DFT results

r2SCAN predicts that Mn3Ta2Ti (space group P4/mmm, no. 123) has a net moment of 0.1 μB per atom. PBEsol gives ZrTiZn4 (space group F-43m) (+0.75% biaxial strain in the (001) plane) a net moment of 0.3 μB per atom. r2SCAN+D3(BJ)-ATM predicts that FrOsF6 (space group R-3m) (-1% biaxial strain in the (10-10) plane) has a net moment of 0.4 μB per atom. HSE06 predicts that VCo3Al2 (space group P4/mmm) (remark: doubtful: the cell isn't fully relaxed) has a net moment of 0.4 μB per atom. LDA gives AlNi5 (space group Cmmm, no. 65) (ε_[001] = -1.5%, uniaxial) a net moment of 0.2 μB per atom. HSE06 gives V4SiSe8 (space group F-43m, no. 216) a net moment of 0.4 μB per atom. TASK predicts that BaSrMnWO6 (space group F-43m) has a net moment of 0.5 μB per atom. HSE06 gives CuAgAsO4 (space group I-4, no. 82) ([100]–[001] shear strain: +3%) a net moment of 0.1 μB per atom. PBEsol gives AlAuRuMn (space group F-43m, no. 216) a net moment of 1.0 μB per atom. vdW-DF-cx predicts that RuMnP4 (space group P2/m, no. 10) has a net moment of 0.2 μB per atom. PBEsol+SOC predicts that Co3Ni2Cu (space group P4/mmm, no. 123) has a net moment of 1.0 μB per atom. PBE0 predicts that PuCs2Cl6 (space group P-3m1, no. 164) (+2.4% (11-20) biaxial strain, out-of-plane dimension fixed) has a net moment of 0.4 μB per atom.